* Ti$_{3}$V$_{3}$C$_{5}$N (space group P4/mmm, #123): mTASK density of states within about 0.4 eV of the Fermi level 0.424 states/eV per atom
* HfIn$_{2}$ (space group P4/mmm, #123): BEEF-vdW density of states within about 0.4 eV of the Fermi level 0.722 states/eV per atom
* TiAl$_{3}$ (space group P6$_{3}$/mmc, #194): DFT-PBEsol density of states within about 0.4 eV of the Fermi level 0.587 states/eV per atom, highest zone-centre vibration of the computed cell 356.9 cm⁻¹
* 1T-NbTe$_{2}$: HSE06+D3(BJ) density of states within about 0.4 eV of the Fermi level 0.499 states/eV per atom
* Co$_{4}$Al$_{3}$Ge (space group Pmmm, #47): r2SCAN+rVV10 density of states within about 0.4 eV of the Fermi level 0.383 states/eV per atom, spin polarisation near the Fermi level 45.16 %, largest spin moment on one atom 0.646 μB
* ScGa$_{3}$Se$_{4}$Te$_{2}$ (space group C2, #5): BEEF-vdW density of states within about 0.4 eV of the Fermi level 0.404 states/eV per atom
* CoFe (space group R$\bar{3}$m, #166): DFT (LDA) density of states within about 0.4 eV of the Fermi level 1.084 states/eV per atom, spin polarisation near the Fermi level -66.77 %, largest spin moment on one atom 2.577 μB [observed: CoFe (Pm-3m): ordered moment = 2.9 μB (for Fe)]
* TiPO4 (space group Cmcm): SOGGA11 (remark: doubtful) density of states within about 0.4 eV of the Fermi level 0.446 states/eV per atom